When La3AlO6 (Cm) is calculated with DFT-PBE (remark: doubtful: it includes the strain energy of another functional's geometry), the enthalpy of formation is -3.28 eV per atom.
We ran DFT-r2SCAN on FeNi (R-3m) (remark: doubtful: it includes the strain energy of another functional's geometry) and found that its enthalpy of formation is 0.01 eV per atom.
We ran vdW-DF2 on CdZn3S2Se2 (P3m1) and found that its enthalpy of formation is -0.90 eV per atom.
When CSi2O6 (C2) is calculated with DFT-PBEsol (remark: doubtful: it includes the strain energy of another functional's geometry), the enthalpy of formation is -2.22 eV per atom.
We ran DFT (LDA) on InSbNAs (P3m1) and found that its enthalpy of formation is 0.24 eV per atom.
When Pb2CuS3 (P-6) is calculated with DFT-PBE, the enthalpy of formation is -0.16 eV per atom.
When RbMg4YAs4 (P2/m) is calculated with LAK (remark: doubtful: it includes the strain energy of another functional's geometry), the enthalpy of formation is -0.84 eV per atom.
When YFeGa3Ge (I4mm) is calculated with DFT-PBE, the enthalpy of formation is -0.40 eV per atom.
We ran DFT-PBE on CoPdSi4 (I41/amd) (remark: doubtful: it includes the strain energy of another functional's geometry) and found that its enthalpy of formation is -0.31 eV per atom.
We ran DFT-r2SCAN on SnMo2ReS8 (P3m1) (remark: doubtful: it includes the strain energy of another functional's geometry) and found that its enthalpy of formation is -0.54 eV per atom.
When Au2AlBC2 (P-6m2) is calculated with DFT-PBEsol, the enthalpy of formation is 0.92 eV per atom.
We ran PBE+U on EuBF4Cl (Pmn21) and found that its enthalpy of formation is -3.38 eV per atom.
When Zr3CN2 (I4/mmm) is calculated with DFT (LDA) (remark: doubtful: it includes the strain energy of another functional's geometry), the enthalpy of formation is -1.97 eV per atom.
We ran DFT-r2SCAN on SnSiC2 (P-6m2) (remark: doubtful: it includes the strain energy of another functional's geometry) and found that its enthalpy of formation is 1.05 eV per atom.
We ran DFT (LDA) on Sn2CO6 (C2) and found that its enthalpy of formation is -1.43 eV per atom.
When PbSn4S5 (I4/mmm) is calculated with SCAN, the enthalpy of formation is -0.43 eV per atom.
We ran DFT-r2SCAN on Hf2Zr2C3N (R-3m) (remark: doubtful: it includes the strain energy of another functional's geometry) and found that its enthalpy of formation is -1.38 eV per atom.
When HfPtSi2 (Pmma) is calculated with PET-OMat-S (machine-learned potential), the enthalpy of formation is -0.62 eV per atom.
When Li2Ni2SbO6 (C2221) is calculated with PBE+U, the enthalpy of formation is -1.72 eV per atom.
When CsScSeTe (Pmm2) is calculated with DFT-PBE, the enthalpy of formation is -1.21 eV per atom.
We ran PET-OMat-S (machine-learned potential) on PtRuGeSi (P4mm) and found that its enthalpy of formation is -0.34 eV per atom.
We ran SCAN on Ni3Ru4 (I4/mmm) (remark: doubtful: it includes the strain energy of another functional's geometry) and found that its enthalpy of formation is 0.17 eV per atom.
We ran DFT-PBE on Pb2FeNbO6 (Pmm2) and found that its enthalpy of formation is -1.73 eV per atom.
When CdPTe3 (C2/m) is calculated with TPSS (remark: doubtful: it includes the strain energy of another functional's geometry), the enthalpy of formation is -0.05 eV per atom.
We ran DFT-PBEsol on K2CuMnF6 (Fm-3m) and found that its enthalpy of formation is -2.37 eV per atom.
When In4Ga4Sb3As5 (P3m1) is calculated with DFT-PBE, the enthalpy of formation is -0.19 eV per atom.
When Ga2Al3P4As (R3m) is calculated with DFT-r2SCAN, the enthalpy of formation is -0.63 eV per atom.
When Ti3GeO8 (P2) is calculated with revPBE (remark: doubtful: it includes the strain energy of another functional's geometry), the enthalpy of formation is -2.47 eV per atom.
We ran DFT-PBE on CdCu3O4 (Cm) (remark: doubtful: it includes the strain energy of another functional's geometry) and found that its enthalpy of formation is -0.48 eV per atom.
When La2GaAlSe6 (C2/m) is calculated with DFT (LDA), the enthalpy of formation is -1.22 eV per atom.
We ran TPSS on Bi2Sb2SeTe5 (Pm) and found that its enthalpy of formation is -0.21 eV per atom.
When HfO2 (phase not stated) is measured, the formation enthalpy is -1113.7 kJ/mol. When cubic hafnia is calculated with DFT-PBEsol (remark: doubtful: it includes the strain energy of another functional's geometry), the enthalpy of formation is -3.50 eV per atom.